Calculated properties

With r²SCAN, we obtain for MnSc8Al7F48 (P-1) a formation energy of -4.00 eV per atom.
Calculations on Sc$_2$Zn$_3$Ga$_3$ (Pmmm) with r²SCAN yield a magnetic moment of 0.00 μB per atom.